Computed values

Within GW (G0W0@r2SCAN), 2H-tungsten diselenide (start: r²SCAN) is found to have a theoretical electronic band gap of 1.5 eV. When WSe2 (P63/mmc) is measured, the band gap is 1.2 eV (2H, bulk, indirect). Within HSE06, Ba3Fe3Ge2TaO14 in P321 is found to have a theoretical electronic band gap of 4.1 eV. the Y₄GeN₃ (21-30) surface in P6₃/mmc, #194 was studied in r2SCAN, where its workfunction equals 2.3 eV. K₄HfSe₄ in P4₂/nmc, #137 was studied in r2SCAN+rVV10, where its E_f equals -1.5 eV/atom.